DFT results

| formula | case | method | remark | result |
|---|---|---|---|---|
| AbA BcB-stacked WS2 bilayer at 0° twist | 2 GPa out-of-plane compression, bottom-to-top site notation, anions capitalized | DFT-LDA | not checked against measurements | VBM relative to the vacuum level above -5.376 eV; conduction band edge Ec relative to the vacuum level on the upper side -4.213 eV |
| a-InGaZnO4 (cooling rate 3 K/ps) | Zn atom (with a share of the trapped electrons; neighbours O at 1.97, 2.04 and 2.12 Å; nearest metal Ga at 2.55 Å; 1.8 Å from the defect) at an O vacancy (charge 0; the missing O was bonded to 2 Ga and 2 Zn; nearest metals Ga at 1.5 Å, Zn at 1.8 Å, Zn at 1.9 Å, Ga at 2.4 Å and Zn at 3.5 Å) | r2SCAN meta-GGA | such values missed their lab check; a learned potential made the glass | C_Q (e²qQ/h) of ⁶⁷Zn 20.9 MHz; quadrupolar asymmetry 0.66 |
| Ti(0001) with one Ti atom 2.2 Å below the surface replaced by Br | - | RPBE on rescaled rev-vdW-DF2 geometries | the same calculation in rev-vdW-DF2 missed its lab check on pure metals; magnetic, but relaxed without spin | incorporation energy of Br in place of Ti (Br supplied by gaseous HBr minus ½ H2, displaced atom going to crystalline Ti) 1.80 eV; segregation energy E_seg with respect to the same type of site at a depth of 4.5 Å (negative if this site is favoured) 0.35 eV |
| Si(111) surface with each outermost Si atom capped by one H atom | C atom (in C2H5; bonded to 2 H and C, and to Si of the surface) of reacted C2H4 (turned into C2H5 (with H from the slab, on Si)), areal coverage of 0.87 per square nanometer | r2SCAN ΔSCF on r2SCAN+rVV10 geometries | not checked against measurements; other products may be lower | C 1s binding energy minus that of C bonded to 2 H and C in gaseous C2H4 -2.05 eV; C 1s BE shift due to initial-state effects (ref. C bound to 2 H and C in C2H4 vapour) 0.29 eV; relaxation contribution to the C 1s chemical shift, referenced to carbon bonded to 2 H and one C in the free C2H4 molecule -2.34 eV |
| non-crystalline In–Ga–Zn oxide with [In]:[Ga]:[Zn] = 3:1:1 | In atom (bonded to 5 O at 2.09 to 2.25 Å), undefected host, quenched structure no. 3 | HSE06 on r2SCAN geometries | such values missed their lab check, which had only other elements; a learned potential made the glass | ¹¹⁵In NMR quadrupolar coupling parameter C_Q -203 MHz |
| (101) surface of α-cristobalite SiO2 with a single-silanol density of 4.9 nm⁻² | Cl atom (in Cl2H2NZr; bonded to Zr; one of 2 alike) of the adsorbed product of the step O-ZrCl3* + NH3 → O-ZrCl2(NH2)* + HCl (earlier: ZrCl4 binds at O-H and loses Cl as HCl), areal coverage of 0.61 per square nanometer | HSE06 ΔSCF on r2SCAN+rVV10 geometries | its lab check passed, but had no case like this; the product may have lower forms | binding energy Eb of the chlorine 2p3/2 level with respect to the vacuum level of the surface without adsorbates (calibrated to one measured line) 204.71 eV |
| Al(C2H5)Cl on Al-terminated γ-TiAl(110) | - | optB88-vdW//rev-vdW-DF2 | the same calculation in rev-vdW-DF2 missed its lab check | energy of formation from Al(s), CH4(g), HCl(g) and H2(g) -1.21 eV |
| non-crystalline In–Ga–Zn oxide with [In]:[Ga]:[Zn] = 2:2:1 | O atom (bonded to 3 In and 1 Ga at 1.87 to 2.28 Å), undefected host, quenched structure no. 3 | r2SCAN with semicore states | such values missed their lab check; a learned potential made the glass | nuclear quadrupole coupling constant C_Q of ¹⁷O -2.82 MHz |
| reaction Mo((CH3)3CN)2(N(CH3)2)2(g) + 2 SiH2I2(g) → MoSi2(s) + (CH3)3CNH2(g) + CH3C(CH2)CH3(g) + 2 CH3NCH2(g) + 1/2 H2(g) + 1/2 N2(g) + 4 HI(g) | - | ωB97M-V with measured sublimation enthalpies and rev-vdW-DF2's formation energy of the solid | this method missed its lab check | enthalpy of reaction at 298 K 1.26 eV |
| the gas-phase dissociative electron attachment e⁻ + Zr(OMe)3(SMe) → Zr(OMe)3⁻ + SMe | - | PBE0-D3(BJ)//ωB97X-D3(BJ) | not checked against measurements | thermochemical reaction threshold ΔE(0 K) 3.36 eV |
| gas-phase reaction Hf(NEtMe)4 + H2S → Hf(NEtMe)3(SH) + HNEtMe | - | transition-state theory on ωB97M-V//PBE0-D3(BJ) | not checked against measurements; the barrier from the reactants' complex may be much higher | log10 of the reaction frequency per molecule (s⁻¹) in 100 Pa of co-reactant at 200 °C 0.5; log10 of the reaction frequency per molecule (s⁻¹) in 100 Pa of co-reactant at 300 °C 0.7; log10 of the reaction frequency per molecule (s⁻¹) in 100 Pa of co-reactant at 400 °C 0.9 |
| short-circuited W(110)/Hf0.5Zr0.5O2(001)/W(110) capacitor with a polar Pca2_1 film | 8 cation planes thick, ordered alloy, bcc W strained to fit the film, abrupt single-domain model, polarization counted from cubic fluorite, with 1/2 O added and 1/2 H added for each outermost cation at its top interface, polarized away from the top interface, at the interface that the polarization points toward | r2SCAN+rVV10 | not checked against measurements | O(film)–W(electrode) contacts per unit interface area 8.8 per nm²; closest O(film)···W(electrode) contact 2.02 Å; average O(film)–W(electrode) contact distance 2.09 Å; Zr(film)–W(electrode) contacts per unit interface area 15.1 per nm²; closest Zr(film)···W(electrode) contact 2.82 Å; average Zr(film)–W(electrode) contact distance 3.26 Å |
| an N vacancy near the interface of Si3N4 on Si(111) | 1.2 Å into the amorphous Si3N4 from interface 2, at a site bonded to 3 Si, Fermi level at the VBM of Si, against N2 molecules | r2SCAN meta-GGA | one site in one model; not checked against measurements | E^f (q = +1) 4.20 eV; E^f (q = 0) 4.32 eV; E^f (q = -1) 5.08 eV |
| gas-phase dissociation AlCl(NEtMe) → Al(NEtMe) + Cl | - | r2SCAN-D4//ωB97X-D3(BJ) | not checked against measurements | ΔE_diss(0 K) 3.64 eV |
| (111) surface of TiN with a full oxygen overlayer where the next nitrogen layer would lie and hydrogen on every third oxygen atom | C atom (in C5H9N2, which has no bond to the surface; bonded to 3 H and N; one of 2 alike) of reacted 1,3-dimethylimidazol-2-ylidene (turned into C5H9N2 (with H from the slab, with no bond to the surface)), areal coverage of 1.08 per square nanometer | r2SCAN ΔSCF on r2SCAN+rVV10 geometries | its lab check passed, but had no case like this; an idealized termination; other products may be lower; the hole is probably overscreened in this small cell; a charge-transfer final state, so the main line may lie higher | binding energy Eb of the carbon 1s level with respect to the Fermi energy after calibration to one experimental line 287.77 eV |
| elementary step CH3CCHC* + * → CH2CCHC* + H* on Ru(10-15) | - | harmonic transition-state theory on rev-vdW-DF2 | this method missed its lab check on barriers | log₁₀ of the forward rate constant kf (s⁻¹) at 200 °C 8.6; log₁₀ of the forward rate constant kf (s⁻¹) at 300 °C 9.3; log₁₀ of the forward rate constant kf (s⁻¹) at 400 °C 9.7; common logarithm of the rate constant of the back reaction in s⁻¹ per site, at 300 °C and unit coverages 7.7 |